Crystal & Space group & Functional & Result & measured \\
\hline
Rb2Hg3Sn2F12 & C2/m & HSE06 & calculated minimum direct band gap 3.24 eV & - \\
AgCuGa$_{2}$Se$_{4}$ & I$\bar{4}$ & HSE06 & calculated minimum direct band gap 1.31 eV & - \\
RuAsP & P21/c & HSE06 & calculated minimum direct band gap 1.66 eV & - \\
CuAlSi$_{2}$P$_{4}$ & I$\bar{4}$ & HSE06 & calculated minimum direct band gap 1.63 eV & - \\
Ca2PtTe2Cl4 & P-3m1 & HSE06 & calculated minimum direct band gap 1.44 eV & - \\
AcHO & F$\bar{4}$3m & HSE06 & calculated minimum direct band gap 5.05 eV & - \\
RbAc$_{2}$CuTeSe$_{3}$ & Cmcm & HSE06 & calculated minimum direct band gap 1.73 eV & - \\
RbAsS₂ & Cc, #9 & HSE06 & calculated minimum direct band gap 2.82 eV & - \\
RaHBr & P-6m2 & HSE06 & calculated minimum direct band gap 5.05 eV & - \\
Cs$_{2}$Mg(SeO$_{3}$)$_{2}$ & R$\bar{3}$m & HSE06 & calculated minimum direct band gap 6.03 eV & - \\
fluorite-type magnesium fluoride & - & HSE06 & calculated minimum direct band gap 9.35 eV; crystal density 3.44 g cm⁻³; formation energy with respect to competing phases 169 meV atom⁻¹ & MgF2 (P42/mnm): optical gap = 11.8 eV (single crystal, approximate one-photon absorption edge); MgF2 (sellaite, P42/mnm): density = 3.18 g/cm³ \\
antifluorite lithium telluride & Fm$\bar{3}$m & HSE06 & calculated minimum direct band gap 3.98 eV & - \\